Al₃PAs₂ [P3m1, #156] / PBE0 / theoretical band gap 2.8 eV